We ran HSE03 on the (010) surface of Ti3Ir (Immm) (6.6 Å film) (remark: doubtful: it includes the strain energy of another functional's geometry) and found that its surface energy is 2.30 J/m2. We ran DFT (r2SCAN) on an AlGaTe$_3$(010) slab (Cc) (18.9-Å-thick slab) and found that its surface energy is 0.36 J/m2. We ran EAM (force field) on an AuCu$_2$(110) slab (I4/mmm) (4.3-Å-thick slab) and found that its surface energy is 1.36 J/m2. When an AgInSrZn$_2$(010) slab (Imm2) (8.7-Å-thick slab) is calculated with DFT (PBEsol), the surface energy is 0.83 J/m2. When an Al$_4$As$_4$GaSb(100) slab (I$\bar{4}$m2) (6.1-Å-thick slab) is calculated with DFT (PBEsol), the surface energy is 0.78 J/m2. We ran SevenNet-0 (machine-learned potential) on a GeHfNi(10$\bar{1}$0) slab (P6$_3$mc) (14.0-Å-thick slab) and found that its surface energy is 1.80 J/m2. When an As$_2$La$_2$Rh(11$\bar{2}$0) slab (P6$_3$/mmc) (4.2-Å-thick slab) is calculated with hybrid DFT (HSE06) (remark: doubtful: it includes the strain energy of another functional's geometry), the surface energy is 1.03 J/m2. When a GeNbTa(001) slab (Pnma) (4.2-Å-thick slab) is calculated with BEEF-vdW (remark: doubtful: it includes the strain energy of another functional's geometry), the surface energy is 2.17 J/m2.